Simulation summary

* AgAuIn (space group P4/nmm, no. 129): LDA density of states within about 0.2 eV of the Fermi level 0.334 states/eV per atom
* Ir2Nb3Ru7 (space group P-4m2, no. 115), neutral V_{Nb} defect (next to 4 Ir and 8 Ru), 48-atom cell, from the pure elements: r²SCAN formation energy 4.74 eV